Hf4Fe4Cu2Rh2AlIn3 (Fmm2), -0.5% biaxial strain in the (001) plane; HSE12s; electronic density of states near the Fermi level (within about 0.4 eV) 0.248 states/eV per atom; electron spin polarization in an energy window around EF 11.50 %; maximum atom-resolved spin moment 2.899 μ_B